First-principles data

We ran harmonic transition-state theory on rev-vdW-DF2 on the reaction Ni(tmeda)Cl2* → Ni(CH3N(CH2)CH2CH2N(CH3)CH3)Cl2* + H* on Ni/Si-terminated NiSi(111) precovered with 7.8 Ni per nm² (1.54 nm² cell, tmeda: tetramethylethylenediamine) (remark: this method missed its lab check on clean surfaces' barriers; may be too fast, as any rise to the separated fragments isn't counted) and found that its log10 of the reaction probability per collision from the gas (300 °C) is 0.0.

We ran harmonic transition-state theory on RPBE//rev-vdW-DF2 on the reaction SiH2Cl2* → SiHCl2* + H* on Ru/Si-terminated CsCl-type RuSi(110) precovered with 12.3 O per nm² (0.97 nm² cell) (remark: the layer has a lower arrangement that the search missed; the surface itself rearranges; the search may have missed a lower arrangement of the layer; may include a further rebuilding of the surface; any barrier to entering the layer is left out; no saddle, and the path may rise further) and found that its log10 of the reaction probability per collision from the gas (300 °C, if the layer doesn't block it) is -13.9.

We ran harmonic transition-state theory on RPBE//rev-vdW-DF2 on the reaction Rh(C2H4)2(Cp)* → Rh(C2H4)2* + (Cp)* on Rh(111) precovered with 3.8 NH per nm² (1.57 nm² cell) (remark: any barrier to entering the layer is left out; only an estimate, as no saddle converged; may be too fast, as any rise to the separated fragments isn't counted) and found that its log10 of the reaction probability per collision from the gas (300 °C, if the layer doesn't block it) is -20.6.

When the reaction CH3CH2OH* → CH3CH2O* + H* on Ru(0001) precovered with 2.0 CH2CHCHCH2 per nm² (1.02 nm² cell) is calculated with harmonic transition-state theory on optB88-vdW//rev-vdW-DF2 (remark: the same calculation in rev-vdW-DF2 missed its lab check on clean surfaces' barriers; any barrier to entering the layer is left out), the log10 of the reaction probability per collision from the gas (300 °C, if the layer doesn't block it) is -0.8.

When the reaction Ru(Me-amd)2(CO)2* → Ru(Me-amd)(CO)2* + Me-amd* on Al-terminated RuAl(100) precovered with 13.6 H per nm² (1.61 nm² cell, Me-amd: N,N'-dimethylacetamidinate) is calculated with harmonic transition-state theory on r²SCAN+rVV10//rev-vdW-DF2 (remark: the same calculation in rev-vdW-DF2 missed its lab check on clean surfaces' barriers; the barrier may be far too high, as the path may not begin at the reactant's lowest pose; any barrier to entering the layer is left out; DFT didn't follow the whole path; may be too fast, as any rise to the separated fragments isn't counted), the log10 of the reaction probability per collision from the gas (300 °C, if the layer doesn't block it) is 0.0.

When the reaction Ir(C2H4)2(Cp)* → Ir(C2H4)(Cp)* + C2H4* on Ir(111) precovered with 7.4 O per nm² (1.61 nm² cell) is calculated with harmonic transition-state theory on rev-vdW-DF2 (remark: this method missed its lab check on clean surfaces' barriers; the barrier may be far too high, as the path may not begin at the reactant's lowest pose; any barrier to entering the layer is left out; DFT didn't follow the whole path; may be too fast, as any rise to the separated fragments isn't counted), the log10 of the reaction probability per collision from the gas (300 °C, if the layer doesn't block it) is -4.1.

When (CH3)2NNH2* dissociation to CH3N(CH2)NH2* + H* on N(CH3)2/Mo(110) with 4.5 N(CH3)2 species/nm² (1.12 nm² cell) is calculated with harmonic transition-state theory on r²SCAN+rVV10//rev-vdW-DF2 (remark: the same calculation in rev-vdW-DF2 missed its lab check on clean surfaces' barriers; the barrier may be too high, as the path starts above the reactants' lowest state; the layer rearranges into a higher form than its reference, and a lower one may exist; may be too fast, as any rise to the separated fragments isn't counted), the log10 of the reaction probability per collision from the gas (300 °C, if the layer doesn't block it) is -6.9.

We ran harmonic transition-state theory on RPBE//rev-vdW-DF2 on the reaction SiH2I2* → SiH2I* + I* on Si-terminated tetragonal MoSi2(112) precovered with 4.0 PF3 per nm² (1.24 nm² cell) (remark: the layer has a lower arrangement that the search missed; the surface itself rearranges; counts from the reactant's rearranged layer; the top may be too high, as its layer is in a higher form than the reactant's; the search may have missed a lower arrangement of the layer; any barrier to entering the layer is left out; only an estimate, as no saddle converged) and found that its log10 of the reaction probability per collision from the gas (300 °C, if the layer doesn't block it) is -15.7.